Calculated properties

At the hybrid DFT (HSE06) level, cubic RuRh<sub>3</sub> [Pm-3m] (remark: doubtful: it includes the strain energy of another functional's geometry) shows a formation energy of 0.04 eV per atom.